strontium iron niobate (Fm3̄m); HSE06; theoretical band gap: 2.64 eV; vs observed: band gap = 2.06 eV (cubic double perovskite)
antifluorite dilithium sulfide; PBEsol; theoretical band gap: 3.21 eV
C₂Cl₁₆Si₆ (P1̄), pressurized to 3 GPa; revPBE0; theoretical band gap: 6.61 eV
C7H5NS5 (P-1), -1.5% uniaxial strain along [100], other dimensions held; HSE06+D3(BJ); theoretical band gap: 1.69 eV
C₄H₇BrINS₂ (Cc), uniaxial strain ∥ [100]: -4.5%, transverse dimensions constant; r2SCAN+D3(BJ); theoretical band gap: 2.67 eV
Cs₂NaLi₂Br₅ (P1), uniaxially strained by +3% along [100]; r2SCAN; theoretical band gap: 4.91 eV
C₄H₉NO₄Se (Pc), pressurized to 3 GPa; HSE06+D3(BJ); theoretical band gap: 5.00 eV
NaAu₃HfTe₄ (P4̄3m), +3.6% (001) biaxial strain, out-of-plane dimension fixed; r2SCAN; theoretical band gap: 0.57 eV
Ga₂AlN₂As (P6₃mc); HSEsol; theoretical band gap: 0.00 eV
Y2O2Te (I4/mmm), +1% biaxial strain in the (110) plane; HSE06; theoretical band gap: 1.63 eV
iron disilicide (I4/mmm); PBEsol+SOC; theoretical band gap: 0.00 eV; vs observed: FeSi2 (β, Cmce): band gap = 0.86 eV (quasidirect)
Ta₅W₃ (Im3̄m); HSE06; theoretical band gap: 0.00 eV